DFT results

| Compound | Space group | System | Functional | Theoretical band-gap energy [eV] |
|---|---|---|---|---|
| TiTaNb2N4 | P3m1, no. 156 | - | LAK | 0.0 |
| LaYO3 | P-3m1 | +2.4% biaxial strain in the (0001) plane | RPBE+SOC | 3.6 |
| CdZnTe2 | R3m, no. 160 | - | HSE06@PBE | 1.3 |
| In2GaNAs2 | Imm2 | +2.4% biaxial strain in the (010) plane | LDA | 0.0 |
| Ge2Si | C2/m, no. 12 | external pressure of 2 GPa | GW (G0W0@PBEsol) | 0.9 |
| La2ScFeO6 | P4/mmm | - | HSE06 | 0.0 |
| CsAg3O2 | P-3m1, no. 164 | - | HSE06+D3(BJ) | 2.5 |
| Ti2SeS | P-6m2, no. 187 | - | PBEsol | 0.0 |